Crystal & Case & Method & Remark & Result \\
\hline
non-crystalline SiO$_{2}$ with 4.1 surface OH groups per square nanometer & reaction MeSH → SMe* + H* (by S-H scission, opening one of the surface's Si-O bonds; MeSH = methanethiol), supercell area 1.45 nm², p$_{gas}$ = 10 Pa & transition-state theory on r2SCAN+rVV10 & this method missed its lab check on sticking probabilities; a lower path may exist; one patch of a glass that a learned potential made; the product can fall back, so it assumes a further step that takes 1 s; the slab has a lower form; with estimated vibrations & log10 of the net turnover frequency in s⁻¹ at 150 °C, neglecting competing reactions -14.2; log10 of the net turnover frequency in s⁻¹ at 250 °C, neglecting competing reactions -14.0; log10 of the net turnover frequency in s⁻¹ at 350 °C, neglecting competing reactions -13.8; log10 of the net turnover frequency in s⁻¹ at 450 °C, neglecting competing reactions -13.7 \\
bare copper(111) & reaction HfCp(NMe2)3 → C11H22HfN3* + H* (by C-H scission; HfCp(NMe2)3 = (cyclopentadienyl)tris(dimethylamido)hafnium) at a full inhibitor layer of aniline (bound by aniline → C6H6N* + ½ H2; 5.4 per nm²), less one molecule per cell,, supercell area 1.48 nm², p$_{gas}$ = 10 Pa & transition-state theory on r2SCAN+rVV10 & not checked against measurements; a product has no bond to the surface, and might desorb; an unconfirmed saddle; with estimated vibrations & log10 of the net turnover frequency in s⁻¹ at 150 °C, neglecting competing reactions -21.6; log10 of the net turnover frequency in s⁻¹ at 250 °C, neglecting competing reactions -18.0; log10 of the net turnover frequency in s⁻¹ at 350 °C, neglecting competing reactions -15.5 \\
bare ruthenium(0001) & reaction Ru(C6H6)(chd) → Ru(chd)* + C6H6* (Ru(C6H6)(chd) = (benzene)(1,3-cyclohexadiene)ruthenium) at a full inhibitor layer of butanethiol (bound by BuSH → C4H9S* + ½ H2; 5.7 per nm²), less one molecule per cell,, supercell area 1.57 nm², p$_{gas}$ = 10 Pa & transition-state theory on r2SCAN+rVV10 & not checked against measurements; a structure isn't fully relaxed; an upper limit; from a constrained structure, not a true saddle; the final products' energy is unknown; the true top may be higher; with estimated vibrations & log10 of the net turnover frequency in s⁻¹ at 150 °C, neglecting competing reactions -17.3; log10 of the net turnover frequency in s⁻¹ at 250 °C, neglecting competing reactions -14.4; log10 of the net turnover frequency in s⁻¹ at 350 °C, neglecting competing reactions -12.4 \\
non-crystalline Ta$_{2}$O$_{5}$ with 4.7 surface OH groups per square nanometer & reaction O-H* + HfCp(OMe)3 → O-Hf(OMe)3* + CpH (HfCp(OMe)3 = (cyclopentadienyl)trimethoxohafnium), supercell area 1.27 nm², p$_{gas}$ = 10 Pa & transition-state theory on HSE06-D3(BJ)//r2SCAN+rVV10 & r2SCAN+rVV10 missed its lab check on sticking probabilities; includes a rearrangement of the surface; one patch of a glass that a learned potential made; the slab has a lower form; with estimated vibrations & log10 of the net turnover frequency in s⁻¹ at 150 °C, neglecting competing reactions 1.0; log10 of the net turnover frequency in s⁻¹ at 250 °C, neglecting competing reactions 3.3; log10 of the net turnover frequency in s⁻¹ at 350 °C, neglecting competing reactions 2.5; log10 of the net turnover frequency in s⁻¹ at 450 °C, neglecting competing reactions 1.3 \\
bare Mo(110) & reaction Hacac → C5H7O2* + H* (by C-H scission; Hacac = acetylacetone (enol)), 1.12 nm² cell, gas at 10 Pa & transition-state theory on rev-vdW-DF2//r2SCAN+rVV10 & this method missed its lab check on sticking probabilities & log10 of the net turnover frequency in s⁻¹ at 150 °C, neglecting competing reactions 4.4; log10 of the net turnover frequency in s⁻¹ at 250 °C, neglecting competing reactions 4.4; log10 of the net turnover frequency in s⁻¹ at 350 °C, neglecting competing reactions 4.3; log10 of the net turnover frequency in s⁻¹ at 450 °C, neglecting competing reactions 4.3 \\
bare tungsten(110) & reaction Mo(MeCp)(CO)2(NO) → O* + C8H7MoNO2* (Mo(MeCp)(CO)2(NO) = dicarbonyl(methylcyclopentadienyl)(nitrosyl)molybdenum), supercell area 1.13 nm², p$_{gas}$ = 10 Pa & transition-state theory on rev-vdW-DF2//r2SCAN+rVV10 & this method missed its lab check on sticking probabilities; an upper limit; no saddle was found; the adsorbed molecule has a nearly broken bond & log10 of the net turnover frequency in s⁻¹ at 150 °C, neglecting competing reactions 4.2; log10 of the net turnover frequency in s⁻¹ at 250 °C, neglecting competing reactions 4.2; log10 of the net turnover frequency in s⁻¹ at 350 °C, neglecting competing reactions 4.1; log10 of the net turnover frequency in s⁻¹ at 450 °C, neglecting competing reactions 4.1 \\
disordered RuO2 layer on Ru(0001), with 3.8 OH per nm² (a model of ruthenium's native oxide) & reaction BuPO3H2 → O2P(OH)Bu* + H* (by O-H scission; BuPO3H2 = butylphosphonic acid), 1.57 nm² cell, gas at 10 Pa & transition-state theory on optB88-vdW//r2SCAN+rVV10 & r2SCAN+rVV10 missed its lab check on sticking probabilities; a lower path may exist; a lower, reacted state exists; a structure isn't fully relaxed; its electronic state is in doubt; one patch of a glass that a learned potential made; the product can fall back, so it assumes a further step that takes 1 s & log10 of the net turnover frequency in s⁻¹ at 150 °C, neglecting competing reactions -3.4; log10 of the net turnover frequency in s⁻¹ at 250 °C, neglecting competing reactions -2.9; log10 of the net turnover frequency in s⁻¹ at 350 °C, neglecting competing reactions -2.9; log10 of the net turnover frequency in s⁻¹ at 450 °C, neglecting competing reactions -4.7 \\
clean (100)-oriented TiN surface & reaction MoF6 → MoF5* + F* at a full inhibitor layer of butylphosphonic acid (bound by BuPO3H2 → PC4H10O3* + ½ H2; 5.6 per nm²), supercell area 1.78 nm², p$_{gas}$ = 10 Pa & transition-state theory on optB88-vdW//r2SCAN+rVV10 & not checked against measurements; from a constrained structure, not a true saddle; its electronic state is in doubt; the adsorbed precursor is ionized, so this holds only at about one per cell; the final products' energy is unknown; with estimated vibrations & log10 of the net turnover frequency in s⁻¹ at 250 °C, neglecting competing reactions -54.2; log10 of the net turnover frequency in s⁻¹ at 400 °C, neglecting competing reactions -42.3; log10 of the net turnover frequency in s⁻¹ at 550 °C, neglecting competing reactions -34.7 \\
model native oxide of Cu: Cu$_{2}$O(100), bridging OH coverage 5.6 per nm² & reaction [C2H5O]* + HfCl4 → Cl* + [C2H5O]HfCl3 at a full inhibitor layer of ethanol (bound by EtOH + OH* → C2H5O* + H2O; 5.6 per nm²), less one molecule per cell,, supercell area 1.43 nm², p$_{gas}$ = 10 Pa & transition-state theory on optB88-vdW//r2SCAN+rVV10 & not checked against measurements; from a constrained structure, not a true saddle; in the adsorbed product the ligand only bridges to the surface; other bonds change too; with estimated vibrations & log10 of the net turnover frequency in s⁻¹ at 150 °C, neglecting competing reactions 0.0; log10 of the net turnover frequency in s⁻¹ at 250 °C, neglecting competing reactions -0.1; log10 of the net turnover frequency in s⁻¹ at 350 °C, neglecting competing reactions -0.1 \\
hydroxylated monoclinic ZrO2(-111), with 4.5 bridging OH per nm² & reaction Ru(tmm)(CO)3 → RuC7H6O3* (in which its C bonds to the surface's O; Ru(tmm)(CO)3 = tricarbonyl(trimethylenemethane)ruthenium), 1.33 nm² cell, gas at 10 Pa & transition-state theory on HSE06-D3(BJ)//r2SCAN+rVV10 & r2SCAN+rVV10 missed its lab check on sticking probabilities; the product can fall back, so it assumes a further step that takes 1 s; with estimated vibrations & log10 of the net turnover frequency in s⁻¹ at 150 °C, neglecting competing reactions -4.4; log10 of the net turnover frequency in s⁻¹ at 250 °C, neglecting competing reactions -6.3; log10 of the net turnover frequency in s⁻¹ at 350 °C, neglecting competing reactions -7.6; log10 of the net turnover frequency in s⁻¹ at 450 °C, neglecting competing reactions -8.4 \\
non-crystalline HfO$_{2}$ with 6.7 surface OH groups per square nanometer & reaction Ru(tmm)(CO)3 → Ru(tmm)(CO)2* + CO (Ru(tmm)(CO)3 = tricarbonyl(trimethylenemethane)ruthenium), supercell area 1.19 nm², p$_{gas}$ = 10 Pa & transition-state theory on optB88-vdW//r2SCAN+rVV10 & r2SCAN+rVV10 missed its lab check on sticking probabilities; one patch of a glass that a learned potential made; with estimated vibrations & log10 of the net turnover frequency in s⁻¹ at 150 °C, neglecting competing reactions -8.1; log10 of the net turnover frequency in s⁻¹ at 250 °C, neglecting competing reactions -6.6; log10 of the net turnover frequency in s⁻¹ at 350 °C, neglecting competing reactions -5.6; log10 of the net turnover frequency in s⁻¹ at 450 °C, neglecting competing reactions -4.9 \\
amorphous MoO3 with 4.1 OH per nm² (a model of molybdenum's native oxide) & reaction HfCp(NMe2)3 → Hf(C5H5)(NMe2)2* + NMe2* (HfCp(NMe2)3 = (cyclopentadienyl)tris(dimethylamido)hafnium), 1.46 nm² cell, gas at 10 Pa & transition-state theory on rev-vdW-DF2//r2SCAN+rVV10 & this method missed its lab check on sticking probabilities; a lower path may exist; an electron probably moves on adsorption; one patch of a glass that a learned potential made; the path was followed in a higher electronic state; the product can fall back, so it assumes a further step that takes 1 s; with estimated vibrations & log10 of the net turnover frequency in s⁻¹ at 150 °C, neglecting competing reactions 0.7; log10 of the net turnover frequency in s⁻¹ at 250 °C, neglecting competing reactions -1.1; log10 of the net turnover frequency in s⁻¹ at 350 °C, neglecting competing reactions -3.6; log10 of the net turnover frequency in s⁻¹ at 450 °C, neglecting competing reactions -5.4 \\
non-crystalline Al$_{2}$O$_{3}$ with 7.2 surface OH groups per square nanometer & reaction OH* + nPrCOOH → C4H7O2* + H2O (nPrCOOH = butanoic acid), supercell area 1.11 nm², p$_{gas}$ = 10 Pa & transition-state theory on optB88-vdW//r2SCAN+rVV10 & r2SCAN+rVV10 missed its lab check on sticking probabilities; one patch of a glass that a learned potential made; other bonds change too; the slab has a lower form; with estimated vibrations & log10 of the net turnover frequency in s⁻¹ at 150 °C, neglecting competing reactions 4.4; log10 of the net turnover frequency in s⁻¹ at 250 °C, neglecting competing reactions 4.4; log10 of the net turnover frequency in s⁻¹ at 350 °C, neglecting competing reactions 4.3; log10 of the net turnover frequency in s⁻¹ at 450 °C, neglecting competing reactions 4.3 \\
amorphous Si3N4 with 4.3 NH2 and 4.3 NH per nm² & reaction [C8H17O3P]H* + RuO4 → [C8H17O3P]ORuO2(OH)* at a full inhibitor layer of octylphosphonic acid (bound by OctPO3H2 + NH2* → PC8H18O3* + NH3; 4.3 per nm²), 1.16 nm² cell, gas at 10 Pa & transition-state theory on r2SCAN+rVV10 & not checked against measurements; its edge-sharing tetrahedra may be unusually reactive; one patch of a glass that a learned potential made; the slab has a lower form; with estimated vibrations & log10 of the net turnover frequency in s⁻¹ at 150 °C, neglecting competing reactions -5.3; log10 of the net turnover frequency in s⁻¹ at 250 °C, neglecting competing reactions -4.1; log10 of the net turnover frequency in s⁻¹ at 350 °C, neglecting competing reactions -3.3 \\
Si(100)-(2×1):H with one H per dimer atom & reaction Si-H* + HfCp(NMe2)3 → Si-NMe2* + HfH(C5H5)(NMe2)2 (HfCp(NMe2)3 = (cyclopentadienyl)tris(dimethylamido)hafnium), supercell area 1.18 nm², p$_{gas}$ = 10 Pa & transition-state theory on optB88-vdW//r2SCAN+rVV10 & r2SCAN+rVV10 missed its lab check on sticking probabilities; a lower path may exist; with estimated vibrations & log10 of the net turnover frequency in s⁻¹ at 150 °C, neglecting competing reactions -6.7; log10 of the net turnover frequency in s⁻¹ at 250 °C, neglecting competing reactions -5.9; log10 of the net turnover frequency in s⁻¹ at 350 °C, neglecting competing reactions -5.3; log10 of the net turnover frequency in s⁻¹ at 450 °C, neglecting competing reactions -4.9 \\
bare (001) face of TiSi$_{2}$ in the C54 structure (Strukturbericht notation) & reaction HfCl4 → HfCl4* (between the inhibitors) at a full inhibitor layer of bis(dimethylamino)dimethylsilane (bound by SiMe2(NMe2)2 → SiC4H12N* + C2H6N*; 1.3 per nm²), supercell area 1.57 nm², p$_{gas}$ = 10 Pa & transition-state theory on r2SCAN+rVV10 & not checked against measurements; from a constrained structure, not a true saddle; the slab has a lower form; the top may be a constrained point on the way into the layer; with estimated vibrations & log10 of the net turnover frequency in s⁻¹ at 150 °C, neglecting competing reactions 2.8; log10 of the net turnover frequency in s⁻¹ at 250 °C, neglecting competing reactions 2.2; log10 of the net turnover frequency in s⁻¹ at 350 °C, neglecting competing reactions 1.8 \\
W native oxide, modeled as a-WO$_{3}$ with 4.1 OH/nm² & reaction O-H* + Ru(cymene)(chd) → O-Ru(chd)(cymene·H)* (Ru(cymene)(chd) = (1,3-cyclohexadiene)(p-cymene)ruthenium), supercell area 1.46 nm², p$_{gas}$ = 10 Pa & transition-state theory on rev-vdW-DF2//r2SCAN+rVV10 & this method missed its lab check on sticking probabilities; a lower path may exist; an electron probably moves on adsorption; one patch of a glass that a learned potential made; the adsorbed molecule is an ion; the product can fall back, so it assumes a further step that takes 1 s & log10 of the net turnover frequency in s⁻¹ at 150 °C, neglecting competing reactions -10.7; log10 of the net turnover frequency in s⁻¹ at 250 °C, neglecting competing reactions -8.9; log10 of the net turnover frequency in s⁻¹ at 350 °C, neglecting competing reactions -8.3; log10 of the net turnover frequency in s⁻¹ at 450 °C, neglecting competing reactions -9.2 \\